La$_{3}$Ta$_{2}$O$_{2}$N$_{5}$ [I4/mmm, tetragonal] / DFT (r2SCAN) / valence-band hole effective mass within the ab plane 0.66 m_e